DFT results

When one Zr adatom on bare α-quartz SiO2(0001) with a siloxane-closed (Si–O–Si) termination is calculated with transition-state theory on rev-vdW-DF2 with r²SCAN+rVV10's prefactor (remark: the same calculation in r2SCAN+rVV10 missed its lab check on barriers), the hopping rate per path in the easiest direction at 25 °C is 1.9e+09 s⁻¹, the hopping rate per path in the easiest direction at 100 °C is 8.3e+09 s⁻¹, the hopping rate per path in the easiest direction at 250 °C is 4.6e+10 s⁻¹ and the hopping rate per path in the easiest direction at 400 °C is 1.2e+11 s⁻¹.
We ran transition-state theory on PBEsol on a single Cu adatom on the Ta(110) surface alloy with 25 at.% Cr in the outermost layer (remark: not checked against measurements; the search for paths was incomplete; a saddle lies slightly off the traced path; the added element's arrangement is assumed) and found that its hopping rate per path in the easiest direction at 25 °C is 68 s⁻¹, its hopping rate per path in the easiest direction at 100 °C is 8600 s⁻¹, its hopping rate per path in the easiest direction at 250 °C is 2.2e+06 s⁻¹ and its hopping rate per path in the easiest direction at 400 °C is 4.6e+07 s⁻¹.